Computed values

| Formula | System | Method | Remark | Result |
|---|---|---|---|---|
| SiH4 at the β-Si3N4(0001) surface with Cl and NH densities of 6.0 and 6.0 per nm² | adsorbed as the whole molecule, 0.67 per square nanometre | HSE06-D3//r2SCAN+rVV10 | not checked against measurements | adsorption energy (negative if bound) -0.20 eV |
| amorphous InGaZnO4 of low density (5.24 g/cm³) | In atom (bonded to 5 O; 3.85 Å from the defect) at an O vacancy holding one H (charge +1; as H on metal; the missing O was bonded to 1 Ga and 2 Zn; nearest metals Ga at 1.6 Å, Zn at 2.0 Å, Zn at 2.1 Å, Zn at 3.4 Å and Ga at 3.6 Å) | DFT-r2SCAN | not checked against measurements; a learned potential made the glass; without the cell's charged background, about 0.2 eV higher per unit of positive charge; with the core hole its sign may differ | initial-state ΔBE(In 1s) vs. the In mean in the defect-free film -0.26 eV; In 1s binding energy shift in the initial-state approximation, relative to the same atom without the defect 0.08 eV |